Simulation summary

HfV2Ni9 (P4/mmm) | r2SCAN | electronic density of states at the Fermi level N(E_F) 0.77 per eV per atom
KSrCuI4 (P21/m) | r²SCAN+rVV10 | ⟨q_Bader⟩(K) 0.85 e | ⟨q_Bader⟩(Sr) 1.56 e | ⟨q_Bader⟩(Cu) 0.34 e | ⟨q_Bader⟩(I) -0.69 e
Ba2SrV2O8 (R-3m) | HSE06 | computed smallest direct band-gap energy E_g,dir 5.56 eV | computed band gap in the presence of spin-orbit coupling 5.37 eV
MgPdSn (F-43m) | r2SCAN | ⟨q_Bader⟩(Mg) 1.57 e | ⟨q_Bader⟩(Pd) -1.55 e | ⟨q_Bader⟩(Sn) -0.03 e